| Compound | Space group | Case | Theory | Remark | Result |
|---|---|---|---|---|---|
| Cd2SeTe | I-42d | (110) surface, 4.4 Å film | BLYP | - | computed band gap E_g 1.92 eV |
| BeCdHgS3 | P3m1, trigonal | neutral S antisite on the Hg site (SHg), periodic cell with 24 atoms | HSE06 | - | computed largest eigenvalue gap in the neighborhood of the Fermi level 0.948 eV; computed HOMO-LUMO gap 0.809 eV; net spin magnetic moment per cell 2 μB; maximum atom-resolved spin moment 0.672 μB |
| KO (dipotassium peroxide) | Cmce, orthorhombic | (1 1 0) facet, film 9.6 angstroms in thickness | HISS | - | computed minimum direct energy gap 3.125 eV |
| LiHg11Se6Te6 | P1, triclinic | dopant pair: middle | GGA-PBEsol | doubtful: the reference from which the result counts may be unsound | pairwise interaction energy ΔE_int (positive = repulsive) 0.320 eV |
| Ta6C5N | Amm2, orthorhombic | - | PET-MAD-S 1.6 (machine-learned potential) | - | cell volume per atom 12.1 Å³/atom |
| Ca3WN3(0001) surface | P6_3/m, hexagonal | film 10.0 angstroms in thickness | GGA-PBEsol | - | nearest-neighbor distance averaged over all atoms 2.070 Å; distance between the top and bottom atomic planes of the slab 7.686 Å; min. internuclear distance 1.855 Å |
| Ca2Cu3Ge | P6_3/mmc, hexagonal | neutral Cu-site vacancy (VCu), vs. pure elements, 36 atoms/cell | r²SCAN | - | E_f 0.79 eV |
| MgZrNi2 | Fm-3m | (110) surface, 8.7 Å film | GGA-PBEsol | - | E_surf 1.64 J m-2 |
| TaRuPd2 | P4/mmm, tetragonal | Hf replacing Ta (HfTa), 1 of 8 replaced | r²SCAN+SOC | - | ΔE_sub -0.92 eV |
| Pb4SnSSe4 | R3m | (11-20) surface, 4.3 Å film | r²SCAN | - | E_surf 0.19 J m-2 |
| AlB4N5 | I-4, tetragonal | neutral Al antisite on the B site (AlB), vs. pure elements, 30 atoms/cell | r²SCAN | - | E_f 1.06 eV |
| RbAg3CdC6N6 | P312, trigonal | neutral Cd antisite on the Ag site (CdAg), vs. pure elements, 34 atoms/cell | GGA-PBEsol | - | E_f 0.74 eV |
| MnPb2 | I4/mcm | - | MACE-MPA-0 (machine-learned potential) | not the ground state | polycrystalline shear modulus in the Voigt-Reuss-Hill approximation 15.82 GPa; E_Hill 42.42 GPa; C11 63.59 GPa; C12 35.91 GPa; C13 33.19 GPa; C33 67.58 GPa |
| Ta2Pd | Fmmm | (001) surface, 12.8 Å film | HSE06 | doubtful: it includes the strain energy of another functional's geometry | E_surf 3.62 J m-2 |
| MnRhCoZn(1 1 0) surface | F-43m, cubic | film 8.2 angstroms in thickness | GGA-PBEsol | doubtful | work function Φ 4.68 eV |
| LaSc2Zn | P4/mmm, tetragonal | Lu replacing Sc (LuSc), 1 of 16 replaced | optPBE-vdW | - | near-Fermi-level density of states (DOS, window half-width ≈ 0.4 eV) 1.296 states/eV per atom |
| Ga3Al5As7Sb | Cm, monoclinic | Si replacing Ga (SiGa) (site 2 of 3), 1 of 6 replaced | r²SCAN | - | cell length a 13.37 Å; unit-cell parameter b 4.107 Å; c lattice constant 13.95 Å; ⟨d⟩ from the doped site to its 4 NNs 2.398 Å; ΔV/V (per-atom volumes) -0.199 % |
| MnNi5(1 0 0) surface | Cmmm, orthorhombic | film 5.2 angstroms in thickness | r²SCAN | - | E_surf 2.50 J m-2 |
| WMoGe4(0 1 0) surface | Cmmm, orthorhombic | film 12.3 angstroms in thickness | r²SCAN+SOC | - | near-Fermi-level density of states (DOS, window half-width ≈ 0.2 eV) 0.537 states/eV per atom |
| Ba2TaO4 | I4/mmm, tetragonal | neutral Ta-site vacancy (VTa), vs. pure elements, 35 atoms/cell | MACE-MPA-0 (machine-learned potential) | - | E_f -0.74 eV |
| MgTiTa2O8 | C2, monoclinic | Al replacing Ti (AlTi), 1 of 4 replaced | GGA-PBEsol | - | net spin magnetic moment per cell 0.996 μB; maximum atom-resolved spin moment 0.159 μB |
| CoAlF6 | R-3, rhombohedral | Hg replacing Al (HgAl), 1 of 4 replaced | r²SCAN | - | c lattice constant 13.45 Å; ⟨d⟩ from the doped site to its 6 NNs 2.207 Å; ΔV/V (per-atom volumes) 3.871 % |
| K2BC3N3(0 1 0) surface | Fdd2, orthorhombic | film 10.0 angstroms in thickness | HSE06 | - | ionization potential 4.13 eV |
| MgZn2Cd2HgTe6 | Cm, monoclinic | - | PET-OMat-S+D3(BJ) (machine-learned potential) | - | E_form -0.38 eV atom⁻¹ |